When a neutral V_O center (site 3 of 3) in SnMn₄O₈ (C2/m, no. 12) (26-atom supercell) is calculated with HSE06 (remark: not the ground state), the computed largest spacing between adjacent energy levels near the Fermi level is 1.610 eV, the computed gap between the highest occupied and lowest unoccupied levels is 1.610 eV, the net spin magnetic moment per cell is 32 Bohr magnetons and the maximum site-projected spin moment is 4.373 Bohr magnetons. When a Cu₂RhMg₃(101̄0) slab (P3̄m1, no. 164) (film thickness 15.2 Å) is calculated with HSE06 (remark: doubtful: it includes the strain energy of another functional's geometry), the surface formation energy is 1.21 J m-2. When a neutral S vacancy (site 4 of 5) in TiPt4S10 (P-3m1) (45-atom cell, from the pure elements) is calculated with r2SCAN+D3(BJ), the defect formation energy is 2.13 eV. When a neutral V_Te center (site 2 of 3) in Pb₄GeTe₅ (C2/m, no. 12) (30-atom simulation cell, with respect to the elemental phases) is calculated with PBEsol, the defect formation energy is 2.03 eV. We ran HSE06 on CoFe₂Mn₂ (Fmmm, no. 69) and found that its computed band-gap energy is 0.00 eV. When ZrHf₃S₆Se₂ (Pm, no. 6) is calculated with HSEsol, the computed largest spacing between adjacent energy levels near the Fermi level is 1.406 eV and the computed gap between the highest occupied and lowest unoccupied levels is 1.406 eV. We ran r2SCAN on the (001) surface of HfSeTe (F-43m) (10.9 Å film) and found that its ionization potential (IP) is 5.33 eV. We ran HSE06 on a Sc₂MgB₆(101̄0) slab (P6/mmm, no. 191) (film thickness 18.6 Å) and found that its density of electronic states g(E) within roughly 0.2 eV on either side of the Fermi level is 0.156 states/eV per atom. When a Cd₂MgSTe₂(010) slab (Imm2, no. 44) (film thickness 19.9 Å) is calculated with r2SCAN, the ionization potential (IP) is 5.78 eV. We ran HSE06 on the (101) surface of Ca3Y (P4/nmm) (11.1 Å film) and found that its work function φ is 2.73 eV. When a neutral Ti-on-Ta antisite in Ti2TaNbC4 (R-3m) (32-atom cell) is calculated with LDA, the density of electronic states g(E) within roughly 0.4 eV on either side of the Fermi level is 0.302 states/eV per atom. When a TaZrSi(100) slab (P4/nmm, no. 129) (film thickness 7.6 Å) is calculated with HSE06, the work function φ is 4.06 eV.